r²SCAN gives Pb2STe (C2/m) an energy relative to the I41/amd order of -33.07 meV/atom.